{"formula": "triclinic Zn₃Mg₂SSe₄", "sg": "P1", "xc": "DFT (LDA)", "E_mix (ref. Zn₅SSe₄ and Mg₅SSe₄, both I-4) [meV/atom]": 12.81}
{"formula": "Mg3Zn2SSe4", "sg": "C2", "xc": "DFT (LDA)", "E_mix (ref. Zn₅SSe₄ and Mg₅SSe₄, both I-4) [meV/atom]": 11.71}